Computed values

formula & symmetry & system & functional & result \\
\hline
ScTe2 & P-3m1 & (0001) surface & rVV10 & E$_{surf}$ 0.2 J/m^2 \\
RbGa$_3$O$_5$ & No. 57 & interstitial hydrogen & derived from HSE06, and from a hydrogen-like model (on r2SCAN's band mass), and from the study of a defect (r2SCAN, against HSE06's band edges) & H⁺ formation energy at the hydrogen donor level 2.07 eV \\
TiWN2 & R3m & (01-15) surface & r2SCAN & E$_{surf}$ 1.9 J/m^2 \\
L21 Fe$_2$TiAl & - & - & r2SCAN & ρ$_{calc}$ 6.39 g/cm^3; E$_{hull}$ (compound itself excluded from the hull) 45 meV/atom; DOS(E$_F$) 0.78 per eV per atom \\
Ca5Ge2Te2 & Cmce & - & r2SCANh & computed minimum vertical gap between the valence and conduction bands 1.76 eV; computed fundamental gap including spin–orbit effects 1.67 eV; ρ$_{calc}$ 3.94 g/cm^3; E$_{hull}$ (compound itself excluded from the hull) -24 meV/atom \\
Mg8Ni7RuRh8In8 & I-4m2 & (101) surface, no spin & r2SCAN & E$_{surf}$ 1.7 J/m^2 \\
Ta$_4$VC$_5$ & No. 87 & interstitial hydrogen & revTPSS & change in total magnetic moment of the cell on adding one H atom 0.00 μB \\
Ti$_{21}$Ge$_{11}$ & No. 38 & - & r2SCAN & formation energy -0.7 eV/atom \\